Formula & Symmetry & System & Functional & Result \\
\hline
Rb$_{3}$CrO$_{6}$H$_{6}$ (01-12) & R-3c & half a layer of Rb termination above H & r2SCAN+U & Rb surface-atom displacement along the outward normal, referenced to the slab center -0.22 angstrom \\
Cs$_{3}$Cr$_{2}$Cl$_{9}$ (cesium chromium chloride) & P6$_{3}$/mmc & (10-11) face, Cl termination above Cs & r2SCAN+U+rVV10 & Cl surface-atom displacement along the outward normal, referenced to the slab center -0.03 angstrom \\
HfTiO$_{4}$ (hafnium titanium oxide) & P2/c & (010) face, 2 O termination above Ti & DFT-r2SCAN & O surface-atom displacement along the outward normal, referenced to the slab center -0.06 angstrom \\
MnPdSb4 & P2/m & (110) surface, ending in 2 Sb over MnPd & DFT-r2SCAN & Sb surface-atom displacement along the outward normal, referenced to the slab center -0.18 angstrom \\